DFT results

D022 TiAl<sub>3</sub>, scandium substitutional on aluminum (ScAl) (site 1 of 2), 1/27 substitution / r2SCAN / ΔE<sub>sub</sub> 0.6 eV
BaOsF<sub>6</sub> [R-3], (11-20)-oriented surface, film 3.7 angstroms in thickness / r2SCAN / surface energy 0.3 J m-2
HfCoAl [P-62m], (10-10)-oriented surface, film 11.8 angstroms in thickness / r2SCAN+rVV10 / surface energy 2.7 J m-2
Sr2ScZrO6 [P21/c] / HSE06 / DOS within ~0.4 eV of E<sub>F</sub> 0.687 states/eV per atom
HgSnBi<sub>2</sub> [R-3m] / PET-OMat-S (machine-learned potential) (remark: doubtful: it relaxed to a cell whose proportions differ from the given one's by over 8%) / E<sub>form</sub> 0.1 eV per atom
MgMo2Si2 [P4/mbm], (100) surface, 6.6 Å film / TM / theoretical band-gap energy 0.0 eV
YNpSb2 [P4/mmm], Nb substituting for Np, 1 in 8 / PBEsol / DOS within ~0.4 eV of E<sub>F</sub> 1.744 states/eV per atom / spin polarization near the Fermi level 83.82 % / largest local spin magnetic moment μ<sub>spin</sub> 3.629 Bohr magnetons
CdNiF<sub>4</sub> [Cmmm], (010)-oriented surface, film 10.4 angstroms in thickness / HSE06 / average nearest-neighbour interatomic distance 2.058 Å / height difference between the highest and lowest nuclei in the film 9.475 Å / smallest interatomic separation 1.971 Å
NbWMo2 [F-43m], (110) surface, 9.0 Å film / r2SCAN / surface energy 3.0 J m-2
Hf<sub>5</sub>Fe<sub>2</sub>Au [I4/mcm], neutral iron vacancy (VFe), 32-atom cell, chemical potentials of the pure elements / PBEsol / ΔE<sub>f</sub> 1.8 eV
gamma-TeO<sub>2</sub> [P2<sub>1</sub>2<sub>1</sub>2<sub>1</sub>], phosphorus substitutional on oxygen (PO) (next to 1 Te), x_P = 6.25% / DD-RSH-CAM (remark: doubtful) / theoretical max. energy gap near E<sub>F</sub> 2.360 eV; vs experiment: undoped TeO2 (amorphous): optical gap = 3.79 eV (UV optical absorption)
Y<sub>3</sub>Mn<sub>2</sub>Ge<sub>7</sub> [P2/m], neutral germanium on the manganese site (GeMn), 24-atom cell, chemical potentials of the pure elements / PET-OMat-S (machine-learned potential) / ΔE<sub>f</sub> 1.9 eV
HfPtPd2, (100) film, about 10 Å thick ({110} on the underlying tetragonal axes), with Ag for the outermost Pd / LDA / DOS within ~0.2 eV of E<sub>F</sub> 0.513 states/eV per atom
LaNiSi<sub>2</sub> [R-3m], (11-20)-oriented surface, film 3.9 angstroms in thickness / AM05 / WF 3.4 eV
IrCu<sub>3</sub> [R-3m], (11-20)-oriented surface, film 5.2 angstroms in thickness / PBEsol / theoretical band-gap energy 0.0 eV
CaAl<sub>2</sub>B<sub>2</sub>O<sub>7</sub> [R32], gallium substitutional on aluminum (GaAl), 1/8 substitution / r2SCAN+rVV10 (remark: doubtful: it includes the strain energy of another functional's geometry) / ΔE<sub>sub</sub> 3.2 eV
LaPd4Sn6, (001) film, about 10 Å thick (on the ordered crystal's own axes), with Ge for the outermost Sn / r2SCAN / WF 4.6 eV
LaRu2B2 [Fddd], (010) surface, 9.1 Å film / r2SCAN / DOS within ~0.2 eV of E<sub>F</sub> 0.561 states/eV per atom
MnFeGe [Pmmn], (010)-oriented surface, film 9.4 angstroms in thickness / HSE12s / DOS within ~0.2 eV of E<sub>F</sub> 0.303 states/eV per atom / spin polarization near the Fermi level 3.63 % / largest local spin magnetic moment μ<sub>spin</sub> 4.420 Bohr magnetons
TiPd<sub>7</sub>Cu<sub>4</sub> [P-3m1], (10-10)-oriented surface, film 3.7 angstroms in thickness / HSE06 / WF 4.6 eV
TlCO2H [Pnna] / SevenNet-l3i5 (machine-learned potential) / volume per atom 18 Å³/atom
Y<sub>2</sub>Au<sub>2</sub>Zn<sub>2</sub>Hg [C2/m] / PBEsol / DOS within ~0.4 eV of E<sub>F</sub> 0.528 states/eV per atom / alloy formation enthalpy from the C2/m parent compounds Y<sub>2</sub>Au<sub>2</sub>Zn<sub>3</sub> and Y<sub>2</sub>Au<sub>2</sub>Hg<sub>3</sub> -16.69 meV atom⁻¹
Ca<sub>3</sub>La<sub>5</sub>Se<sub>8</sub> [R-3m], neutral calcium vacancy (VCa), supercell of 32 atoms / r2SCAN / DOS within ~0.4 eV of E<sub>F</sub> 0.432 states/eV per atom
MgCu<sub>3</sub>Zn<sub>2</sub>, film with its surfaces parallel to the (10-10) planes, ca. 11 Å thick, outermost copper exchanged for silver / PBEsol / WF 4.3 eV
Cs<sub>2</sub>TcBr<sub>6</sub> [Fm-3m] / PBEsol / E<sub>form</sub> -1.2 eV per atom
ZrCuGa [F-43m], (110)-oriented surface, film 6.3 angstroms in thickness / r2SCAN / average nearest-neighbour interatomic distance 2.521 Å / height difference between the highest and lowest nuclei in the film 4.279 Å / smallest interatomic separation 2.482 Å
SiTe [C2], nanosheet, N = 3 layers / rVV10 / electron affinity (EA) 4.0 eV
ZrCuAl<sub>2</sub> [C2/m], niobium substitutional on zirconium (NbZr) (16-fold site), 1/9 substitution / HSE06 / ΔE<sub>sub</sub> 0.5 eV
Fe<sub>8</sub>Co<sub>4</sub>SiGe<sub>3</sub> [P-43m] / HSE06 / theoretical band-gap energy 0.0 eV
Hf<sub>5</sub>Te<sub>4</sub> [I4/m] / PBEsol / volume per atom 23 Å³/atom
Ca<sub>4</sub>S<sub>3</sub>OCl<sub>4</sub> [C2] / r2SCAN+D3(BJ) (remark: doubtful) / electron effective mass 0.38 m_0
Ca3Mg4 [P63/m] / HSE06 / DOS within ~0.4 eV of E<sub>F</sub> 0.623 states/eV per atom